DFT results

formula	space group	system	functional	result
In5P2As2Sb	R3m	-	PBEsol	ΔE_f -0.1 eV/atom
FeNb₅	P4/mmm	(001) biaxial strain, ε = +0.8%	r2SCAN+rVV10	magnetic moment 0.1 μB per atom
AgYSe₂	P3̄m1	-	PET-OMAD-S+D3(BJ) (machine-learned potential)	bulk elastic modulus 70 GPa
WZr₄	I4/m	cell parameters taken from Ti₄W	HSEsol	calculated band gap 0.0 eV